Calculated properties

Calculations on monoclinic La6Ac2O10NF (Pm, no. 6) with G0W0@r2SCAN yield a theoretical G₀W₀ quasiparticle band gap of 4.20 eV.

Calculations on tetragonal Zn2PCl (I-42d, no. 122) with G0W0@r2SCAN yield a theoretical G₀W₀ quasiparticle band gap of 3.31 eV.

Calculations on Cs2Mg2SiSe (Pmma) with G0W0@r2SCAN yield a theoretical G₀W₀ quasiparticle band gap of 1.38 eV.

Calculations on Al8CON6 (Pmn21) with G0W0@r2SCAN yield a theoretical G₀W₀ quasiparticle band gap of 5.64 eV.

Calculations on rhombohedral Y2Sc2O4(OH)2Se (R-3m, no. 166) with G0W0@r2SCAN yield a theoretical G₀W₀ quasiparticle band gap of 3.25 eV.

Calculations on rhombohedral Bi3InO6 (R-3, no. 148) with G0W0@r2SCAN yield a theoretical G₀W₀ quasiparticle band gap of 3.57 eV.

With G0W0@r2SCAN, we obtain for rhombohedral Sr4YBi2AlO12 (R-3, no. 148) a theoretical G₀W₀ quasiparticle band gap of 3.66 eV.

Calculations on orthorhombic Ca2HfO4 (Pbca, no. 61) with G0W0@r2SCAN yield a theoretical G₀W₀ quasiparticle band gap of 6.93 eV.